DFT results

Crystal  Space group  Functional  Minimum optical phonon frequency ω_min at the Γ point (imaginary modes negative) [cm⁻¹]
ordered Sn₀.₆₂₅Si₀.₃₇₅  P-43m  MACE-MPA-0 (machine-learned potential)  52.40